DFT results

With HSE, we obtain for hexagonal ZnSe (remark: doubtful: it includes the strain energy of another functional's geometry) an energy relative to the rocksalt structure of -326.1 meV/atom.

Calculations on NpN in P6₃/mmc with r2SCAN+SOC (remark: doubtful: it includes the strain energy of another functional's geometry) yield an energy relative to the rocksalt structure of 338.5 meV/atom.

With rSCAN, we obtain for TiC in P6₃/mmc (remark: doubtful: it includes the strain energy of another functional's geometry) an energy relative to the rocksalt structure of 456.4 meV/atom.

With RPA@r2SCAN, we obtain for HgO in P6₃mc (remark: doubtful: it includes the strain energy of another functional's geometry) an energy relative to the rocksalt structure of 15.82 meV/atom.

Calculations on YS in F-43m with vdW-DF-cx (remark: doubtful: it includes the strain energy of another functional's geometry) yield an energy relative to the rocksalt structure of 533.9 meV/atom.

With MS-B86bl, we obtain for KAt in P6₃/mmc an energy relative to the rocksalt structure of 25.72 meV/atom.

Calculations on GeS in F4̄3m with DFT-LDA yield an energy relative to the rocksalt structure of 399.1 meV/atom.

Calculations on BiTe in F-43m with GFN1-xTB (tight binding) yield an energy relative to the rocksalt structure of 653.2 meV/atom.